tetragonal PbTiO3 in P4mm, S on O's site, on the 1b site with 1 Ti neighbours at a mean 1.76 Å | hybrid DFT (HSE06) | shortest S–O separation, defect charge +6 1.51 Å | off-center distance of the S dopant, charge state +6 2.08 Å | shortest S–Ti separation, defect charge 0 2.27 Å | off-center distance of the S dopant, charge state 0 0.04 Å
monoclinic ZrO2, sulfur at the oxygen position, on the 4e site with 3 Zr + 1 O neighbours at a mean 2.21 Å | hybrid DFT (HSE06) | shortest S–O separation, defect charge +6 1.51 Å | off-center distance of the S dopant, charge state +6 1.34 Å | shortest S–O separation, defect charge +4 1.57 Å | off-center distance of the S dopant, charge state +4 1.01 Å | shortest S–O separation, defect charge +2 1.69 Å | off-center distance of the S dopant, charge state +2 1.40 Å
anatase (TiO2), sulfur at the oxygen position | DFT (r2SCAN) | shortest S–O separation, defect charge +6 1.54 Å | off-center distance of the S dopant, charge state +6 1.98 Å | shortest S–Ti separation, defect charge 0 2.27 Å | off-center distance of the S dopant, charge state 0 0.71 Å
B-Nb2O5 in C2/c, S on O's site, on the 8f site with 2 Nb neighbours at a mean 1.94 Å | DD-RSH-CAM | shortest S–O separation, defect charge +6 1.47 Å | off-center distance of the S dopant, charge state +6 1.58 Å | shortest S–O separation, defect charge +4 1.54 Å | off-center distance of the S dopant, charge state +4 1.52 Å | shortest S–Nb separation, defect charge 0 2.18 Å | off-center distance of the S dopant, charge state 0 0.50 Å
ferroelectric LiTaO3 in R3c, rhombohedral, sulfur at the oxygen position | hybrid DFT (HSE06) | shortest S–O separation, defect charge +4 1.60 Å | off-center distance of the S dopant, charge state +4 1.46 Å | shortest S–O separation, defect charge +2 1.67 Å | off-center distance of the S dopant, charge state +2 0.76 Å | shortest S–Li separation, defect charge 0 2.19 Å | off-center distance of the S dopant, charge state 0 0.39 Å
C-type Dy2O3, sulfur at the oxygen position | DFT (r2SCAN) | shortest S–O separation, defect charge +6 1.53 Å | off-center distance of the S dopant, charge state +6 2.40 Å | shortest S–O separation, defect charge +4 1.63 Å | off-center distance of the S dopant, charge state +4 2.20 Å | shortest S–O separation, defect charge +2 1.72 Å | off-center distance of the S dopant, charge state +2 1.33 Å
rutile SnO2, sulfur at the oxygen position | hybrid DFT (HSE06) | shortest S–O separation, defect charge +6 1.52 Å | off-center distance of the S dopant, charge state +6 1.77 Å | shortest S–O separation, defect charge +4 1.60 Å | off-center distance of the S dopant, charge state +4 1.48 Å | shortest S–Sn separation, defect charge 0 2.32 Å | off-center distance of the S dopant, charge state 0 0.47 Å
ferroelectric LiNbO3, sulfur at the oxygen position | DD-RSH-CAM | shortest S–O separation, defect charge +6 1.54 Å | off-center distance of the S dopant, charge state +6 2.24 Å | shortest S–O separation, defect charge +2 1.65 Å | off-center distance of the S dopant, charge state +2 0.74 Å | shortest S–Li separation, defect charge 0 2.24 Å | off-center distance of the S dopant, charge state 0 0.35 Å